Simulation summary

Q: What does rev-vdW-DF2 give for SiH3SiHSiH3 adsorbed on Si-terminated TaSi2(10-12) precovered with 3.9 N(CH3)2 per nm² (1.53 nm² cell) (remark: the layer rearranges into a higher form than its reference, and a lower one may exist; an adsorbed state may be short-lived)?
A: The d(Si_ads–Ta_surf), shortest is 2.63 Å, the minimum Si(ads)-Si(surf) bond distance is 2.43 Å, the d(H_ads–Ta_surf), shortest is 1.89 Å, the max. Si-H bond length (adsorbate) is 1.70 Å and the longest Si-Si bond length in the adsorbate is 2.55 Å.